DFT results

We ran r2SCAN meta-GGA on a Na interstitial (Na_i) in Ge3Si13 [P1] (remark: may include the filling of a band) and found that its binding energy of a single interstitial Na atom is -1.73 eV and its insertion voltage V_ins (one Na atom added) is -1.73 V. We ran r2SCAN meta-GGA on interstitial Na in DyPtBi [F-43m] (remark: 4f moments left out) and found that its binding energy of a single interstitial Na atom is -1.07 eV, its insertion voltage V_ins (one Na atom added) is -1.07 V, its ΔV on adding one Na atom is 12.7 Å^3 and its change in total magnetization of the cell upon insertion of one Na atom is 0.00 μ_B. When a Na interstitial (Na_i) in UNiBa2O6 [Fm-3m] is calculated with r2SCAN+U (remark: with one Ni atom pushed out of its site, with the framework broken), the binding energy of a single interstitial Na atom is -1.33 eV.